TiCoSi (10-10) surface [P-62m], 20.6 Å thick film / PBE / density of states within about 0.2 eV of the Fermi level: 0.839 states/eV per atom